DFT results

Compound & Space group & System & Functional & Remark & Result \\
\hline
O-vacancy–2H complex near the interface of an orthorhombic Hf$_{0.5}$Zr$_{0.5}$O$_{2}$(100) layer on amorphous SiO$_{2}$ & - & at a depth of 3.0 Å in orthorhombic Hf$_{0.5}$Zr$_{0.5}$O$_{2}$, measured from interface 1 & hybrid DFT (HSE06) & one site in one model; a nearby site is lower; a lower state of another sort isn't counted; the passivant doesn't stay bonded at the defect; its depth differs with its charge; not checked against measurements & binding energy (positive if bound) relative to 2 separate atoms of interstitial H 6.2 Å into the orthorhombic Hf0.5Zr0.5O2 (Fermi level at the VBM of orthorhombic Hf0.5Zr0.5O2) 0.03 eV; binding energy (positive if bound) relative to 2 separate atoms of interstitial H 6.2 Å into the orthorhombic Hf0.5Zr0.5O2 (Fermi level at mid-gap of orthorhombic Hf0.5Zr0.5O2) 0.03 eV \\
cubic SrTiO3 (Pm-3m) with Hf on 12.5% of the Ti sites (2.1×10²¹ cm⁻³) & - & periodic array of neutral dopants, at the undoped r2SCAN lattice, site symmetry m-3m & DFT (r2SCAN) & not checked against measurements; forms that distort the whole host were lower & mean nearest-neighbor distance of Hf 2.011 Å; displacement of Hf from the lattice site 0.00 Å; mean nearest-neighbor distance of the replaced atom in the undoped host 1.953 Å \\
H-terminated InN(000$\bar{1}$) & - & reaction AlCH3(g) + H* → AlH(CH3)* (insertion in a surface bond) at a surface N atom, H adatoms at 0.75 per surface atom, 1.30 nm² cell & r2SCAN+rVV10 & - & zero-point correction to the activation barrier (from the adsorbed state) -0.17 eV; zero-point correction to the transition-state energy (relative to the separated reactants) -0.09 eV; zero-point correction to the adsorption energy before reaction 0.08 eV; zero-point correction to the reaction energy (from the separated reactants to the product) -0.01 eV \\
Si & Fd$\bar{3}$m, No. 227 & ordered alloy with Te on 1 of 16 Si sites, electrically neutral R3m cell of Si$_{15}$Te, shear loading along [11$\bar{2}$] on (111), fully relaxed apart from the imposed shear & DFT (r2SCAN) & the cell distorts with no load, and only one orientation of that was followed; a metastable form, as the cell has a lower one with no load & volume change (at 1.4% shear strain) 0.0 %; volume change (at 3.5% shear strain) 0.0 %; volume change (at 7% shear strain) -0.1 %; volume change (at 8.8% shear strain) -0.2 %; volume change (at 9.6% shear strain) -0.3 %; volume change (at 10.1% shear strain) -0.3 % \\
amorphous form of Ga$_{2}$O$_{3}$ & - & O atom (of a hydroxyl; neighbours Ga at 1.92 Å (which has 3 O), Ga at 1.96 Å (5 O); H at 0.978 Å; 0.98 Å from the defect) at interstitial H (charge -1; as a hydroxyl; nearest metals Ga at 2.5 Å, Ga at 2.5 Å, Ga at 2.8 Å, Ga at 2.9 Å and Ga at 3.1 Å) & LAK on r2SCAN geometries & such values missed their lab check; a learned potential made the glass; metals trap two of the electrons & quadrupole coupling C_Q of ¹⁷O 6.57 MHz; field-gradient asymmetry η 0.42 \\
ZnO & - & selenium on the oxygen site, charge-state-specific ground-state geometry & DD-r2SCAN & not checked against measurements & lowest principal value of the elastic dipole (positive if it expands the crystal) (charge +1, Fermi level at the valence band top) 13.3 eV; middle principal value of the elastic dipole (positive if it expands the crystal) (charge +1, Fermi level at the valence band top) 18.7 eV; highest principal value of the elastic dipole (positive if it expands the crystal) (charge +1, Fermi level at the valence band top) 18.7 eV \\
gas-phase ligand exchange Ta((CH3)3CN)(N(CH3)2)3 + SiH(CH3)3 → TaH((CH3)3CN)(N(CH3)2)2 + Si(CH3)3(N(CH3)2) & - & - & PBE0-D3(BJ)//ωB97X-D3(BJ) & not checked against measurements & activation enthalpy at 298 K (from separated reactants, singlet path) 41.4 kJ/mol \\
3C-SiC & F-43m & Pt on Si's site, 3C polytype, charge 0, spin 1, about Cs symmetry, nucleus: Pt with 4 C at 2.04 to 2.05 Å, part of the defect and with the most spin & PBEsol on HSE06 geometries & transition-metal guests' couplings missed their lab check; the ground state is unsure; much of the isotropic part may be the PAW potential's error; the orbital term is left out, and may be large & isotropic ¹⁹⁵Pt hyperfine coupling a -212 MHz \\
F on Te's site in free-standing monolayer 2H-MoTe2 & - & - & r2SCAN+rVV10 & such values missed their lab check & transition level above valence band (-1/-2) 1.73 eV; transition level below conduction band (-1/-2) -0.56 eV; transition level relative to the vacuum level (-1/-2) -3.34 eV \\
anatase TiO2 & I41/amd & Cu on Ti's site, net spin 4 μB at charge +1 and 3 μB at charge 0 & hybrid DFT (HSE06) & the same atoms are lower as another defect; such values missed their lab check & effective phonon energy (charge +1, along the +1/0 configuration coordinate) 35 meV; relaxation energy (charge 0, from the geometry of charge +1) 1.10 eV; Huang Rhys factor (charge 0, from the geometry of charge +1) 25; effective phonon energy (charge 0, along the +1/0 configuration coordinate) 38 meV; emission width at 0 K (electron capture at charge +1) 0.51 eV \\
amorphous gallium zinc oxide with an atomic Ga:Zn ratio of 1:2 & - & O atom (bonded to 1 Ga and 3 Zn; 2.92 Å from the defect) at an O vacancy (charge 0; the missing O was bonded to 4 Zn; nearest metals Zn at 1.7 Å, Zn at 1.8 Å, Zn at 2.0 Å, Zn at 3.1 Å and Zn at 3.3 Å) & LAK on r2SCAN geometries & such values missed their lab check; a learned potential made the glass & quadrupole coupling C_Q of ¹⁷O 3.38 MHz \\
an As vacancy near the interface of pseudomorphic In0.5Ga0.5As on InP(001) & - & 0.8 Å into the In0.5Ga0.5As from interface 1, at a site bonded to 1 Ga + 3 In & DFT (r2SCAN) & one site in one model; the same calculation in HSE06 missed its lab check & effective correlation energy U (charge +2) -0.42 eV; effective correlation energy U (charge +1) 1.18 eV; effective correlation energy U (charge 0) -0.11 eV \\
reaction MoOF$_{4}$(g) + SiH$_{2}$Cl$_{2}$(g) → MoO(SiHCl$_{2}$)F$_{3}$(g) + HF(g) & - & - & ωB97X-D3(BJ) (ωB97X-V for some structures) & - & activation entropy at 298 K and 1 bar (from separated reactants, singlet path) -151.8 J/(mol K); zero-point contribution to the activation enthalpy (from separated reactants, singlet path) -4.9 kJ/mol \\
amorphous indium zinc oxide with an atomic In:Zn ratio of 1:1 & - & Zn atom (bonded to 4 O; 3.48 Å from the defect) at an O vacancy with one H 2.2 Å away (charge -1; as H on metal; the missing O was bonded to 2 In and 1 Zn; the metals nearest to the vacant site are In at 1.6 Å, In at 1.8 Å, Zn at 2.3 Å, In at 3.2 Å and In at 3.3 Å) & DFT (r2SCAN) & not checked against measurements; a learned potential made the glass; the structure isn't a minimum in HSE06; it may ionize in a larger cell; metals trap two of the electrons, and in HSE06 such forms are almost never as stable as charge +1; without the cell's charged background, about 0.2 eV higher per unit of positive charge; with the core hole its sign may differ & initial-state Zn 1s binding-energy shift (relative to its element's mean in the defect-free film) -0.03 eV; initial-state Zn 1s binding-energy shift (relative to the same atom without the defect) -0.20 eV \\
amorphous multicomponent oxide with In, Ga and Zn cations in a mole ratio of 2:1:2 & - & Zn atom (with a share of the trapped electrons; neighbours O at 1.95, 2.01 and 2.07 Å; nearest metal Ga at 2.41 Å; 1.89 Å from the defect) at an O vacancy holding one H (charge -1; as H on metal; the missing O was bonded to 1 In, 1 Ga and 1 Zn; nearest metals Ga at 1.8 Å, Zn at 1.9 Å, Zn at 2.5 Å, In at 2.7 Å and Ga at 3.6 Å) & LAK on r2SCAN geometries & such values missed their lab check; a learned potential made the glass; it may ionize in a larger cell; metals trap two of the electrons, and in HSE06 such forms are almost never as stable as charge +1 & quadrupole coupling C_Q of ⁶⁷Zn -20.0 MHz; field-gradient asymmetry η 0.51 \\
monoclinic HfO$_{2}$ & P2$_{1}$/c, No. 14 & lithium–lanthanum complex ($\mathrm{Li_{i}}$–$\mathrm{La_{Hf}}$), charge +2, spin 1, about C1 symmetry, nucleus: Hf with 7 O at 2.04 to 2.20 Å and 1 Li at 2.51 Å, 2.08 Å from the atom with the most spin & DD-PBE0 on HSE06 geometries & - & net spin on the atom (in its Voronoi cell) -0.019 electrons \\